Crystal & Symmetry & Method & Average volume per atom [Å3/atom] \\
\hline
AlGaInP$_3$ & Imm2 & r2SCAN meta-GGA & 22 \\